Simulation summary

crystal  system  theory  remark  result
AlMe2(OiPr) adsorbed on Ir(111), with a quarter layer of O in fcc hollows (2×2)  coverage 0.98 per nm², intact  vdW-DF2  at best metastable, as a reacted form is lower in r2SCAN+rVV10  shortest bond from adsorbate Al to surface O 1.90 angstrom
reaction ZrCl4(AsH3)(g) + e⁻ → ZrCl4(g) + AsH3⁺(g) + 2e⁻  -  PBE0-D3(BJ)//ωB97X-D3(BJ)  not checked against measurements  thermochemical threshold E_th(0 K) 10.03 eV